Crystal, Space group, Method, Result
CuPt₂Sc, P4/mmm, DFT (r2SCAN), 3d-projected electron count per Sc site in the occupied bands 1.9; DOS-weighted average of E − EF over occupied Sc 3d states -3.75 eV; 5d-projected electron count per Pt site in the occupied bands 9.0; DOS-weighted average of E − EF over occupied Pt 5d states -3.96 eV; 3d-projected electron count per Cu site in the occupied bands 9.7; DOS-weighted average of E − EF over occupied Cu 3d states -3.22 eV
Tutton salt K₂Zn(SeO₄)₂·6H₂O, -, DFT (r2SCAN), 4p-projected electron count per Se site in the occupied bands 1.4; Se 4p-band center vs. VBM (occupied states) -4.92 eV; 2p-projected electron count per O site in the occupied bands 5.0; O 2p-band center vs. VBM (occupied states) -2.62 eV
ZnPd₃La₂Ge₄, P-4m2, DFT (r2SCAN), 3d-projected electron count per Zn site in the occupied bands 9.9; DOS-weighted average of E − EF over occupied Zn 3d states -7.53 eV; 4s-projected electron count per Ge site in the occupied bands 1.4; DOS-weighted average of E − EF over occupied Ge 4s states -8.74 eV; 4p-projected electron count per Ge site in the occupied bands 2.9; DOS-weighted average of E − EF over occupied Ge 4p states -3.04 eV
Rh₄Ni₃Si, I4/mmm, DFT (r2SCAN), 3d-projected electron count per Ni site in the occupied bands 8.7; DOS-weighted average of E − EF over occupied Ni 3d states -2.17 eV; 4d-projected electron count per Rh site in the occupied bands 8.4; DOS-weighted average of E − EF over occupied Rh 4d states -3.05 eV; 3p-projected electron count per Si site in the occupied bands 2.7; DOS-weighted average of E − EF over occupied Si 3p states -4.96 eV